First-principles data

Crystal & System & Method & Zero-point vibrational contribution to the activation energy out of the adsorbed precursor state [eV] & ZPE contribution to the saddle-point energy relative to the separated reactants [eV] & Zero-point vibrational energy (ZPVE) correction to the adsorption energy of the reactant before it reacts [eV] \\
\hline
clean Si(001) 2×1 & reaction SiH3Cl(g) → SiH2Cl* + H* (dissociative adsorption; SiH2Cl goes to the Ge atom and H to the Si atom) at neighbouring atoms of two dimers in one row (bare Si and bare Ge), in-plane supercell area 2.36 nm² & r2SCAN+rVV10 & -0.05 & -0.03 & 0.02 \\